Calculated properties

LDA run on Nb3 Sn2 V3 (space group R32), +1.6% biaxial strain in the (0001) plane, other dimensions held finished: average distance from each atom to its closest neighbor = 2.627 Å, shortest center-to-vertex distance in the Nb coordination polyhedron = 2.560 Å, distance from Nb to its farthest first-shell neighbor = 3.213 Å
PBEsol run on Ag1 Co1 (space group P-6m2), -3% biaxial strain in the (11-20) plane, other dimensions held finished: average distance from each atom to its closest neighbor = 2.605 Å, shortest center-to-vertex distance in the Co coordination polyhedron = 2.605 Å, distance from Co to its farthest first-shell neighbor = 2.664 Å
PBEsol run on Cl4 Hg1 Zn1, two-dimensional structure finished: average distance from each atom to its closest neighbor = 2.492 Å, distance between the outermost atomic planes = 2.871 Å, a = 3.685 Å, cell length b = 6.491 Å, average Cl-site bond length (3 nearest neighbors) = 2.567 Å
PBEsol run on Bi2 Na3 (space group C2/c), +2.4% uniaxial strain along [100], other dimensions held finished: average distance from each atom to its closest neighbor = 3.197 Å, shortest center-to-vertex distance in the Na coordination polyhedron = 3.247 Å, distance from Na to its farthest first-shell neighbor = 4.047 Å
PBE+D3(BJ) run on HfTiS4 (space group P-3m1), +2.4% uniaxial strain along [0001], other dimensions held finished: average distance from each atom to its closest neighbor = 2.479 Å, shortest center-to-vertex distance in the Ti coordination polyhedron = 2.442 Å, distance from Ti to its farthest first-shell neighbor = 2.442 Å
PBE+D3(BJ) run on Nb1 Se4 V1 (space group P-6m2), on the lattice of NbVS4 finished: average distance from each atom to its closest neighbor = 2.490 Å, average Se-site bond length (3 nearest neighbors) = 2.490 Å
PBEsol run on BaNiF4 (space group Cmc21), +1.5% uniaxial strain along [100], other dimensions held finished: average distance from each atom to its closest neighbor = 2.089 Å, shortest center-to-vertex distance in the Ba coordination polyhedron = 2.620 Å, distance from Ba to its farthest first-shell neighbor = 2.794 Å
PBE+D3(BJ) run on MoTeSe (space group R3m), +3% biaxial strain in the (0001) plane, other dimensions held finished: average distance from each atom to its closest neighbor = 2.617 Å, shortest center-to-vertex distance in the Se coordination polyhedron = 2.563 Å, distance from Se to its farthest first-shell neighbor = 2.563 Å
PBE+D3(BJ) run on bismuth oxytelluride (space group R-3m), on the lattice of Bi2O2Se finished: average distance from each atom to its closest neighbor = 2.475 Å, average Te-site bond length (6 nearest neighbors) = 3.167 Å
PBEsol run on LuYAl2O6 (space group R32), +1.5% biaxial strain in the (10-10) plane, other dimensions held (remark: doubtful: the cells may differ in a second way, such as a distortion that only some of them made, so their differences needn't come from the stated change) finished: average distance from each atom to its closest neighbor = 1.962 Å, shortest center-to-vertex distance in the Al coordination polyhedron = 1.886 Å, distance from Al to its farthest first-shell neighbor = 1.925 Å
PBE run on platinum ditelluride, two-dimensional structure finished: average distance from each atom to its closest neighbor = 2.702 Å, distance between the outermost atomic planes = 2.775 Å, a = 4.015 Å, average Te-site bond length (3 nearest neighbors) = 2.702 Å
PBEsol run on In1 Nb1 O8 Si2 (space group I-4m2), on the lattice of InSi2VO8 finished: average distance from each atom to its closest neighbor = 1.689 Å, average Nb-site bond length (8 nearest neighbors) = 2.085 Å
PBE run on AuAg9In2 (space group Cmmm), +1.12% shear strain between [001] and [010] finished: average distance from each atom to its closest neighbor = 2.931 Å, shortest center-to-vertex distance in the Ag coordination polyhedron = 2.909 Å, distance from Ag to its farthest first-shell neighbor = 3.044 Å
r2SCAN run on layered perovskite strontium orthotitanate, +1.5% biaxial strain in the (100) plane, other dimensions held finished: average distance from each atom to its closest neighbor = 2.134 Å, shortest center-to-vertex distance in the Ti coordination polyhedron = 1.944 Å, distance from Ti to its farthest first-shell neighbor = 2.000 Å
PBEsol run on Mg5ZnO6 (space group C2/m), +1.5% shear strain between [001] and [010] finished: average distance from each atom to its closest neighbor = 2.093 Å, shortest center-to-vertex distance in the O coordination polyhedron = 2.081 Å, distance from O to its farthest first-shell neighbor = 2.155 Å
PBEsol run on Cl1 Fe2 Sb1, two-dimensional structure, on the lattice of Fe2AsCl finished: average distance from each atom to its closest neighbor = 2.462 Å, distance between the outermost atomic planes = 3.691 Å, average Sb-site bond length (4 nearest neighbors) = 2.618 Å